DFT results

intermetallic RuAl in #221, freestanding 0.75 nm thick membrane with (100) surface orientation, made, 5 atomic layers, both faces Al-terminated, with 5.6 F atoms/nm² adsorbed in an ordered layer on the top face; RPBE on rescaled r2SCAN geometries (remark: this method missed its lab check on elements' work functions); average work function of the top and bottom surfaces 4.65 eV